Calculated properties

At the r2SCAN+rVV10 level, a (111)-oriented surface of B2 ScPd shows a work function of 3.5 eV.
At the r2SCAN+rVV10 level, Mg2GeSe4 in I-4 shows a magnetic moment of 0.0 μB per atom.
At the r2SCAN level, calcium ferrite-type CaAl2O4 in Pnma, No. 62 shows a magnetic moment of 0.0 μB per atom.
According to PBE, a (10-11)-oriented surface of lithium lanthanum germanide (LiLaGe) in P-62m, No. 189 has a surface energy of 0.9 J/m².
At the r2SCAN+rVV10 level, RbSnBr3 (rubidium tin bromide) in P4/mbm, No. 127 shows a volume of 37 Å³ per atom.
According to r2SCAN, Br2 Hg3 Te2 in I213, No. 199 has a density of 7.34 g/cm³, an energy above competing phases of -49 meV/atom and a cohesive energy of 1.66 eV/atom. As measured, it has a density of 7.59 g/cm³ (cubic, calculated from X-ray cell).
At the r2SCAN level, lanthanum zirconium nitride (LaZrN2) in I41/amd, No. 141 shows a magnetic moment of 0.0 μB per atom.
At the r2SCAN level, tetragonal scheelite bismuth vanadate shows a magnetic moment of 0.0 μB per atom.
According to our DFT code (PBEsol), SiC: 4H-SiC with 2 O and 1 H added, structure 188be9 has an energy from the start of -1.20 eV.
According to r2SCAN, the Pd-Ga-Al compound Pd2GaAl in R-3, No. 148 has a formation energy of -0.8 eV per atom.
At the DFT code (PBEsol) level, Si: silicon with 3 O and 1 H added, in charge state +1, structure 3db565 shows an energy from the start of -0.45 eV.
At the VASP (PBEsol) level, CdTe containing 10^16.9 Ag atoms/cm³, grown at 620 °C and anion richness 1 (0 = anion-poor, 1 = anion-rich) (remark: in holes, at the solubility limit) shows a log10 of the doping limit per cm³ of 19.92.